Calculations on an unsupported (001) nanosheet comprising 6 cationic layers of orthorhombic Pca21-HfO2 (polarization along c, 1×2 surface cell, positive and negative polar surfaces bearing 2 OH⁻ and 2 H⁺ respectively, Lu-doped (2 on Hf sites, with 1 O vacancy, per 52 Å² cell), dopants in the surface cation layer on the negative side) with one-shot HSE06 on r2SCAN+rVV10 orbitals and geometries (remark: not checked against measurements) yield a solution energy (taking up bixbyite Lu2O3 and giving off monoclinic HfO2) of -0.212 eV per Lu.